Relaxed structures from a DFT study of Ge on Ga's site at the perfect basal screw dislocation in GaN (P63mc)

They can include metastable forms and reference structures, such as a clean host or a free molecule. Learned potentials proposed many of the starting structures, and made any amorphous part.

The defect in the perfect supercell (Ga287GeN288, charge -1), relaxed in r2SCAN:
576
Lattice="16.5425 -15.5511 0 16.5425 15.5511 0 0 0 12.7345" pbc="T T T"
N 18.38 -13.67 0
Ga 14.697 -12.958 0
N 14.705 -11.011 0
N 20.212 -11.023 0
Ga 12.864 -10.371 0
Ga 18.381 -10.366 0
N 12.868 -8.42 0
N 18.38 -8.421 0
N 23.893 -8.42 0
Ga 9.192 -7.782 0
Ga 14.705 -7.78 0
Ga 20.219 -7.777 0
N 9.192 -5.829 0
N 14.706 -5.828 0
N 20.218 -5.827 0
N 25.732 -5.828 0
Ga 7.355 -5.192 0
Ga 12.868 -5.189 0
Ga 18.381 -5.186 0
Ga 23.893 -5.189 0
N 7.353 -3.237 0
N 12.867 -3.236 0
N 18.381 -3.235 0
N 23.894 -3.236 0
N 29.409 -3.237 0
Ga 3.673 -2.625 0
Ga 9.193 -2.599 0
Ga 14.705 -2.596 0
Ga 20.219 -2.596 0
Ga 25.731 -2.598 0
N 3.614 -0.628 0
N 9.187 -0.645 0
N 14.704 -0.643 0
N 20.219 -0.643 0
N 25.734 -0.645 0
N 31.247 -0.647 0
Ge 1.838 -0.009 0
Ga 7.355 -0.004 0
Ga 12.867 -0.006 0
Ga 18.381 -0.005 0
Ga 23.894 -0.006 0
Ga 29.4 -0.006 0
N 7.351 1.947 0
N 12.866 1.948 0
N 18.381 1.949 0
N 23.895 1.948 0
N 29.41 1.946 0
Ga 3.697 2.588 0
Ga 9.193 2.587 0
Ga 14.704 2.586 0
Ga 20.219 2.586 0
Ga 25.732 2.586 0
N 9.189 4.539 0
N 14.704 4.54 0
N 20.219 4.541 0
N 25.734 4.539 0
Ga 7.353 5.18 0
Ga 12.866 5.177 0
Ga 18.381 5.177 0
Ga 23.895 5.177 0
N 12.865 7.132 0
N 18.381 7.133 0
N 23.896 7.131 0
Ga 9.19 7.77 0
Ga 14.703 7.768 0
Ga 20.221 7.766 0
N 14.704 9.725 0
N 20.22 9.724 0
Ga 18.381 10.344 0
Ga 12.863 10.359 0
N 18.381 12.308 0
Ga 14.699 12.948 0
N 0.95 -0.628 1.539
N 15.624 -13.605 1.59
Ga 17.451 -12.963 1.609
N 11.949 -11.012 1.592
N 17.465 -11.023 1.587
Ga 15.622 -10.371 1.591
Ga 21.138 -10.371 1.593
N 10.111 -8.42 1.592
N 15.626 -8.422 1.591
N 21.136 -8.422 1.59
Ga 11.948 -7.78 1.592
Ga 17.462 -7.777 1.592
Ga 22.975 -7.78 1.591
N 6.434 -5.827 1.592
N 11.949 -5.828 1.592
N 17.462 -5.827 1.592
N 22.975 -5.828 1.592
Ga 10.111 -5.19 1.592
Ga 15.624 -5.187 1.592
Ga 21.137 -5.187 1.592
Ga 26.65 -5.191 1.592
N 4.593 -3.231 1.589
N 10.11 -3.237 1.591
N 15.624 -3.235 1.591
N 21.137 -3.235 1.592
N 26.651 -3.237 1.591
Ga 6.437 -2.602 1.591
Ga 11.949 -2.598 1.592
Ga 17.462 -2.596 1.592
Ga 22.975 -2.597 1.592
Ga 28.487 -2.6 1.592
N 6.421 -0.646 1.585
N 11.946 -0.645 1.592
N 17.462 -0.643 1.592
N 22.976 -0.644 1.592
N 28.492 -0.646 1.593
Ga 4.6 0.002 1.611
Ga 10.11 -0.006 1.591
Ga 15.624 -0.005 1.592
Ga 21.138 -0.005 1.592
Ga 26.65 -0.006 1.592
Ga 32.147 0.002 1.586
N 4.593 1.946 1.592
N 10.108 1.947 1.591
N 15.623 1.948 1.591
N 21.138 1.948 1.591
N 26.653 1.947 1.591
Ga 6.44 2.59 1.593
Ga 11.948 2.586 1.592
Ga 17.462 2.586 1.592
Ga 22.976 2.586 1.592
Ga 28.488 2.587 1.592
N 6.431 4.539 1.591
N 11.946 4.539 1.592
N 17.461 4.541 1.592
N 22.977 4.54 1.592
Ga 10.109 5.178 1.592
Ga 15.623 5.177 1.592
Ga 21.138 5.177 1.592
Ga 26.652 5.178 1.592
N 10.108 7.131 1.592
N 15.623 7.132 1.591
N 21.139 7.132 1.592
Ga 11.946 7.768 1.592
Ga 17.46 7.765 1.593
Ga 22.977 7.768 1.592
N 11.946 9.723 1.592
N 17.46 9.724 1.593
Ga 15.621 10.357 1.592
Ga 21.14 10.357 1.593
N 15.627 12.32 1.591
Ga 17.463 12.926 1.589
N 18.382 -13.606 3.183
Ga 14.7 -12.961 3.188
N 14.707 -11.012 3.183
N 20.218 -11.011 3.184
Ga 12.866 -10.371 3.184
Ga 18.382 -10.371 3.184
N 12.868 -8.42 3.183
N 18.38 -8.422 3.182
N 23.893 -8.42 3.183
Ga 9.192 -7.782 3.184
Ga 14.705 -7.78 3.184
Ga 20.218 -7.779 3.183
N 9.191 -5.828 3.184
N 14.706 -5.828 3.183
N 20.218 -5.828 3.183
N 25.732 -5.828 3.184
Ga 7.355 -5.192 3.184
Ga 12.868 -5.189 3.184
Ga 18.381 -5.187 3.184
Ga 23.894 -5.189 3.184
N 7.351 -3.237 3.182
N 12.867 -3.236 3.183
N 18.381 -3.235 3.183
N 23.894 -3.236 3.183
N 29.41 -3.237 3.183
Ga 3.679 -2.603 3.187
Ga 9.192 -2.599 3.183
Ga 14.705 -2.597 3.184
Ga 20.219 -2.596 3.184
Ga 25.731 -2.598 3.184
N 3.676 -0.647 3.184
N 9.186 -0.645 3.181
N 14.704 -0.644 3.184
N 20.219 -0.643 3.184
N 25.734 -0.645 3.184
N 31.26 -0.646 3.178
Ga 1.852 0.002 3.198
Ga 7.352 -0.007 3.183
Ga 12.866 -0.006 3.183
Ga 18.381 -0.005 3.184
Ga 23.895 -0.006 3.184
Ga 29.409 -0.007 3.183
N 7.35 1.945 3.183
N 12.866 1.947 3.183
N 18.381 1.949 3.183
N 23.896 1.947 3.183
N 29.411 1.945 3.183
Ga 3.679 2.594 3.189
Ga 9.191 2.586 3.184
Ga 14.704 2.586 3.184
Ga 20.219 2.586 3.184
Ga 25.732 2.586 3.184
N 9.188 4.538 3.183
N 14.704 4.54 3.184
N 20.219 4.54 3.184
N 25.734 4.539 3.184
Ga 7.352 5.18 3.184
Ga 12.866 5.177 3.184
Ga 18.381 5.177 3.184
Ga 23.896 5.177 3.184
N 12.865 7.131 3.184
N 18.381 7.132 3.184
N 23.896 7.131 3.183
Ga 9.189 7.77 3.184
Ga 14.703 7.768 3.184
Ga 20.22 7.767 3.184
N 14.704 9.724 3.183
N 20.219 9.725 3.183
Ga 12.864 10.359 3.184
Ga 18.381 10.357 3.185
N 18.379 12.32 3.18
Ga 14.702 12.948 3.186
N 15.624 -13.604 4.775
Ga 17.459 -12.961 4.78
N 11.95 -11.013 4.775
N 17.462 -11.012 4.775
Ga 15.623 -10.37 4.776
Ga 21.139 -10.37 4.777
N 10.111 -8.42 4.775
N 15.624 -8.419 4.775
N 21.137 -8.419 4.775
Ga 11.948 -7.781 4.775
Ga 17.461 -7.779 4.775
Ga 22.975 -7.78 4.775
N 6.434 -5.829 4.776
N 11.949 -5.828 4.775
N 17.462 -5.828 4.775
N 22.975 -5.828 4.776
Ga 10.111 -5.19 4.775
Ga 15.624 -5.188 4.775
Ga 21.137 -5.188 4.775
Ga 26.65 -5.19 4.776
N 4.595 -3.238 4.775
N 10.109 -3.237 4.775
N 15.624 -3.235 4.775
N 21.137 -3.235 4.775
N 26.652 -3.237 4.775
Ga 6.436 -2.6 4.776
Ga 11.948 -2.598 4.775
Ga 17.462 -2.596 4.775
Ga 22.975 -2.597 4.775
Ga 28.488 -2.6 4.776
N 0.919 -0.646 4.766
N 6.432 -0.646 4.775
N 11.946 -0.645 4.775
N 17.461 -0.643 4.776
N 22.977 -0.644 4.776
N 28.495 -0.646 4.774
Ga 4.6 -0.006 4.781
Ga 10.109 -0.007 4.775
Ga 15.623 -0.005 4.776
Ga 21.138 -0.005 4.776
Ga 26.653 -0.006 4.775
Ga 32.164 -0.003 4.777
N 4.594 1.946 4.775
N 10.108 1.946 4.775
N 15.623 1.948 4.775
N 21.138 1.948 4.775
N 26.653 1.946 4.775
Ga 6.435 2.587 4.776
Ga 11.947 2.586 4.775
Ga 17.461 2.586 4.775
Ga 22.976 2.586 4.775
Ga 28.489 2.586 4.776
N 6.432 4.539 4.775
N 11.946 4.539 4.775
N 17.461 4.54 4.776
N 22.977 4.539 4.776
Ga 10.109 5.178 4.775
Ga 15.623 5.177 4.775
Ga 21.138 5.177 4.776
Ga 26.652 5.178 4.775
N 10.108 7.13 4.775
N 15.623 7.132 4.775
N 21.138 7.132 4.775
Ga 11.946 7.768 4.775
Ga 17.461 7.767 4.776
Ga 22.977 7.768 4.776
N 11.946 9.722 4.776
N 17.462 9.724 4.775
Ga 15.622 10.357 4.776
Ga 21.14 10.357 4.777
N 15.623 12.313 4.776
Ga 17.458 12.948 4.777
N 18.381 -13.607 6.367
Ga 14.702 -12.962 6.367
N 14.706 -11.012 6.367
N 20.218 -11.012 6.367
Ga 12.866 -10.372 6.367
Ga 18.382 -10.369 6.367
N 12.868 -8.42 6.367
N 18.381 -8.419 6.367
N 23.893 -8.42 6.367
Ga 9.192 -7.782 6.367
Ga 14.705 -7.779 6.367
Ga 20.218 -7.778 6.367
N 9.192 -5.829 6.367
N 14.705 -5.827 6.367
N 20.218 -5.827 6.367
N 25.732 -5.828 6.367
Ga 7.355 -5.192 6.367
Ga 12.867 -5.189 6.367
Ga 18.381 -5.187 6.367
Ga 23.894 -5.189 6.367
N 7.353 -3.238 6.367
N 12.866 -3.236 6.367
N 18.381 -3.235 6.367
N 23.895 -3.236 6.367
N 29.409 -3.238 6.367
Ga 3.677 -2.602 6.367
Ga 9.192 -2.599 6.367
Ga 14.705 -2.597 6.367
Ga 20.218 -2.597 6.367
Ga 25.732 -2.598 6.367
N 3.674 -0.647 6.367
N 9.19 -0.646 6.367
N 14.704 -0.644 6.367
N 20.219 -0.644 6.367
N 25.736 -0.645 6.367
N 31.25 -0.646 6.367
Ga 1.839 -0.007 6.367
Ga 7.355 -0.007 6.367
Ga 12.866 -0.006 6.367
Ga 18.381 -0.005 6.367
Ga 23.896 -0.006 6.367
Ga 29.409 -0.006 6.367
N 7.351 1.946 6.367
N 12.865 1.947 6.367
N 18.381 1.948 6.367
N 23.896 1.947 6.367
N 29.41 1.946 6.367
Ga 3.677 2.589 6.367
Ga 9.191 2.586 6.367
Ga 14.704 2.586 6.367
Ga 20.219 2.586 6.367
Ga 25.733 2.585 6.367
N 9.189 4.538 6.367
N 14.704 4.54 6.367
N 20.219 4.54 6.367
N 25.735 4.538 6.367
Ga 7.353 5.179 6.367
Ga 12.865 5.177 6.367
Ga 18.381 5.177 6.367
Ga 23.896 5.177 6.367
N 12.865 7.131 6.367
N 18.381 7.132 6.367
N 23.896 7.131 6.367
Ga 9.189 7.77 6.367
Ga 14.703 7.767 6.367
Ga 20.219 7.767 6.367
N 14.703 9.722 6.367
N 20.219 9.723 6.367
Ga 12.864 10.359 6.367
Ga 18.381 10.358 6.367
N 18.38 12.315 6.367
Ga 14.702 12.95 6.367
N 15.624 -13.604 7.959
Ga 17.459 -12.961 7.954
N 11.949 -11.013 7.96
N 17.462 -11.012 7.96
Ga 15.623 -10.37 7.959
Ga 21.139 -10.37 7.957
N 10.111 -8.42 7.959
N 15.624 -8.419 7.959
N 21.137 -8.419 7.959
Ga 11.948 -7.781 7.959
Ga 17.461 -7.779 7.959
Ga 22.975 -7.78 7.959
N 6.434 -5.829 7.959
N 11.949 -5.828 7.959
N 17.462 -5.828 7.959
N 22.975 -5.828 7.959
Ga 10.111 -5.19 7.959
Ga 15.624 -5.188 7.959
Ga 21.137 -5.188 7.959
Ga 26.65 -5.19 7.959
N 4.595 -3.238 7.959
N 10.109 -3.237 7.959
N 15.624 -3.235 7.959
N 21.137 -3.235 7.959
N 26.652 -3.237 7.959
Ga 6.436 -2.6 7.958
Ga 11.948 -2.598 7.959
Ga 17.462 -2.596 7.959
Ga 22.975 -2.597 7.959
Ga 28.488 -2.6 7.959
N 0.919 -0.646 7.969
N 6.432 -0.646 7.96
N 11.946 -0.645 7.96
N 17.461 -0.643 7.959
N 22.977 -0.644 7.959
N 28.495 -0.646 7.961
Ga 4.6 -0.006 7.953
Ga 10.109 -0.007 7.96
Ga 15.623 -0.005 7.959
Ga 21.138 -0.005 7.959
Ga 26.653 -0.006 7.96
Ga 32.164 -0.003 7.958
N 4.594 1.946 7.959
N 10.108 1.946 7.959
N 15.623 1.948 7.959
N 21.138 1.948 7.959
N 26.653 1.946 7.959
Ga 6.435 2.587 7.958
Ga 11.947 2.586 7.959
Ga 17.461 2.586 7.959
Ga 22.976 2.586 7.959
Ga 28.489 2.586 7.959
N 6.432 4.539 7.959
N 11.946 4.539 7.959
N 17.461 4.54 7.959
N 22.977 4.539 7.959
Ga 10.109 5.178 7.959
Ga 15.623 5.177 7.959
Ga 21.138 5.177 7.959
Ga 26.652 5.178 7.959
N 10.108 7.13 7.959
N 15.623 7.132 7.959
N 21.138 7.132 7.959
Ga 11.946 7.768 7.959
Ga 17.461 7.767 7.959
Ga 22.977 7.768 7.959
N 11.946 9.722 7.959
N 17.462 9.724 7.959
Ga 15.622 10.357 7.958
Ga 21.14 10.357 7.958
N 15.623 12.313 7.959
Ga 17.458 12.948 7.957
Ga 14.7 -12.961 9.546
Ga 3.679 -2.603 9.547
Ga 1.852 0.002 9.537
Ga 3.679 2.594 9.545
Ga 18.381 10.357 9.549
Ga 14.702 12.948 9.548
N 18.382 -13.606 9.551
N 14.707 -11.012 9.552
N 20.218 -11.011 9.551
Ga 12.866 -10.371 9.551
Ga 18.382 -10.371 9.55
N 12.868 -8.42 9.551
N 18.38 -8.422 9.552
N 23.893 -8.42 9.551
Ga 9.192 -7.782 9.551
Ga 14.705 -7.78 9.551
Ga 20.218 -7.779 9.551
N 9.191 -5.828 9.551
N 14.706 -5.828 9.551
N 20.218 -5.828 9.551
N 25.732 -5.828 9.551
Ga 7.355 -5.192 9.55
Ga 12.868 -5.189 9.551
Ga 18.381 -5.187 9.551
Ga 23.894 -5.189 9.551
N 7.351 -3.237 9.552
N 12.867 -3.236 9.551
N 18.381 -3.235 9.551
N 23.894 -3.236 9.551
N 29.41 -3.236 9.551
Ga 9.192 -2.599 9.551
Ga 14.705 -2.597 9.551
Ga 20.219 -2.596 9.551
Ga 25.731 -2.598 9.55
N 3.676 -0.647 9.55
N 9.186 -0.645 9.553
N 14.704 -0.644 9.551
N 20.219 -0.643 9.551
N 25.734 -0.645 9.551
N 31.26 -0.646 9.557
Ga 7.352 -0.007 9.551
Ga 12.866 -0.006 9.551
Ga 18.381 -0.005 9.551
Ga 23.895 -0.006 9.551
Ga 29.409 -0.007 9.552
N 7.35 1.945 9.551
N 12.866 1.947 9.551
N 18.381 1.949 9.55
N 23.896 1.947 9.551
N 29.411 1.945 9.551
Ga 9.191 2.586 9.55
Ga 14.704 2.586 9.55
Ga 20.219 2.586 9.55
Ga 25.732 2.586 9.55
N 9.188 4.538 9.551
N 14.704 4.54 9.551
N 20.219 4.54 9.551
N 25.734 4.539 9.551
Ga 7.352 5.18 9.55
Ga 12.866 5.177 9.551
Ga 18.381 5.177 9.55
Ga 23.896 5.177 9.551
N 12.865 7.131 9.551
N 18.381 7.132 9.55
N 23.896 7.131 9.551
Ga 9.189 7.77 9.551
Ga 14.703 7.768 9.55
Ga 20.22 7.768 9.55
N 14.704 9.724 9.551
N 20.219 9.725 9.551
Ga 12.864 10.359 9.551
N 18.38 12.32 9.553
N 15.624 -13.605 11.144
Ga 17.451 -12.963 11.125
N 11.949 -11.012 11.143
N 17.465 -11.024 11.148
Ga 15.623 -10.371 11.143
Ga 21.138 -10.371 11.142
N 10.111 -8.42 11.142
N 15.626 -8.422 11.143
N 21.136 -8.422 11.144
Ga 11.948 -7.78 11.142
Ga 17.462 -7.777 11.142
Ga 22.975 -7.78 11.143
N 6.434 -5.827 11.143
N 11.949 -5.828 11.143
N 17.462 -5.827 11.143
N 22.975 -5.828 11.143
Ga 10.111 -5.19 11.143
Ga 15.624 -5.187 11.143
Ga 21.137 -5.187 11.142
Ga 26.65 -5.191 11.143
N 4.593 -3.231 11.145
N 10.11 -3.237 11.142
N 15.624 -3.235 11.142
N 21.137 -3.235 11.142
N 26.651 -3.237 11.143
Ga 6.437 -2.602 11.143
Ga 11.949 -2.598 11.143
Ga 17.462 -2.596 11.142
Ga 22.975 -2.597 11.143
Ga 28.487 -2.6 11.142
N 6.421 -0.646 11.15
N 11.946 -0.645 11.143
N 17.462 -0.643 11.143
N 22.976 -0.644 11.143
N 28.492 -0.646 11.142
Ga 4.6 0.002 11.123
Ga 10.11 -0.006 11.143
Ga 15.624 -0.005 11.143
Ga 21.138 -0.005 11.143
Ga 26.65 -0.006 11.142
Ga 32.147 0.002 11.149
N 4.593 1.946 11.142
N 10.108 1.947 11.142
N 15.623 1.948 11.142
N 21.138 1.948 11.142
N 26.653 1.947 11.143
Ga 6.44 2.59 11.141
Ga 11.948 2.586 11.142
Ga 17.462 2.586 11.142
Ga 22.976 2.586 11.142
Ga 28.488 2.587 11.142
N 6.431 4.539 11.143
N 11.946 4.539 11.143
N 17.461 4.541 11.143
N 22.977 4.54 11.143
Ga 10.109 5.178 11.142
Ga 15.623 5.177 11.143
Ga 21.138 5.177 11.142
Ga 26.652 5.178 11.143
N 10.108 7.131 11.142
N 15.623 7.132 11.143
N 21.139 7.132 11.142
Ga 11.946 7.768 11.142
Ga 17.46 7.765 11.141
Ga 22.977 7.768 11.142
N 11.946 9.723 11.143
N 17.46 9.724 11.142
Ga 15.621 10.357 11.142
Ga 21.14 10.357 11.142
N 15.627 12.32 11.143
Ga 17.463 12.926 11.146
N 0.95 -0.628 11.196
